* Y2HfRh2 (P4/mbm): DFT (r2SCAN) mean atomic volume 22 Å^3/atom
* Ti2TaMoPt4Al8 (Fmm2): EAM (force field) mean atomic volume 16 Å^3/atom
* ordered Mg0.5Cd0.5S (Cm): DFT (r2SCAN) mean atomic volume 24 Å^3/atom
* SrAl2Ge2O8 (P-3): DFT (PBEsol) mean atomic volume 15 Å^3/atom